Simulation summary

| Formula | Symmetry | System | Method | Remark | Result |
|---|---|---|---|---|---|
| m-HfO₂ | - | Sc-Si pair (Sc(Hf)–Si(Hf)), charge 0, spin 1/2, about C1 symmetry, nucleus: Sc with 6 O at 2.05 to 2.27 Å, part of the defect, 3.04 Å from the atom with the most spin | HSE06 hybrid DFT | not checked against measurements; a lower, rearranged state exists | scandium-45 quadrupole coupling constant (QCC) -34.0 MHz; electric field gradient asymmetry parameter 0.43 |
| (001)-oriented Si with an otherwise Cl-saturated 2×1 surface reconstruction | - | reaction I* + H* → HI(g) (recombinative desorption) at the two atoms of one dimer (Si-I and Si-H), 2.36 nm² cell | r2SCAN+rVV10 | - | post-step minus pre-step surface dipole moment per cell (outward positive, any released gas excluded) -0.04 e Å |
| RhSi | Pnma | Ni on Si's site | RPBE on r2SCAN geometries | not checked against measurements | dissolution energy of Ni with elemental bulk Ni and Si as reference states 2.58 eV |
| glassy Si₄O₅N₂ | - | reaction Si-N + HBr → Si-Br + H-N of one molecule with one Si-N bond, at one 1.75 Å bond picked for a low product, with the attacked Si bonded to 2 O and 2 N, and the leaving N to 3 Si at angles of 88° and 137° to the bond, in the product | r2SCAN+rVV10 | a learned potential made the glass | Si···N separation of the attacked centre and the leaving atom 3.16 Å; internuclear distance r between the attacked silicon and the bromine of the attacking molecule 2.21 Å; distance d(Br–H) between the molecule's Br and the H being transferred 5.34 Å; N···H distance (leaving atom to transferred atom) 1.02 Å |
| reaction Ti(Cp)* → Ti(cyclo[CCHCHCHCH])* + H* on Si/Ti-terminated Ti5Si3(0001) | - | - | harmonic transition-state theory on rev-vdW-DF2 | this method missed its lab check on barriers | base-10 logarithm of the forward reaction rate constant in s⁻¹ at 200 °C 5.8; base-10 logarithm of the forward reaction rate constant in s⁻¹ at 300 °C 6.9; base-10 logarithm of the forward reaction rate constant in s⁻¹ at 400 °C 7.7 |
| pristine Cu(111) | - | surface Cu atom (bonded to 9 Cu, and to Cl and Al of the adsorbate; 0.1 Å above the adsorbate-free surface's top heavy atom; one of 2 alike) beside intact adsorbed AlMeCl2, coverage 1.14 per nm² | PBEsol ΔSCF on r2SCAN+rVV10 geometries | its lab check passed, but had no case like this | EB(Cu 2p3/2) (EF = 0, calibrated to one experimental line) 932.71 eV; Cu 2p3/2 BE shift from the substrate signal -0.10 eV |
| interstitial C atom close to the interface between SiO₂ and 4H-SiC(1-100) | - | 5.1 Å into the amorphous SiO2 from interface 2, bonded to 1 O + 1 Si at charge +2, bonded to 1 O + 2 Si at charge -2, Fermi level at the VBM of 4H-SiC, against graphite | HISS | one site in one model; not checked against measurements | E_form(q = +1) 2.52 eV |
| Al₃Ru₂ | I4/mmm, No. 139 | self-supporting film (orientation (110), thickness 0.87 nm), 4 atomic layers | RPBE on rescaled r2SCAN geometries | this method missed its lab check on elements' work functions | workfunction ϕ 4.43 eV |